DFT results

[DFT-HSE06] a regular Si-Si bond with added 2 H near the interface of SiO2 on Si(001), 0.2 Å into the amorphous SiO2 from interface 2 (remark: one site in one model; one charge is only metastable; the passivant doesn't stay bonded at the defect; this method missed its lab check): transition level above valence band of Si (+2/0) = -0.54 eV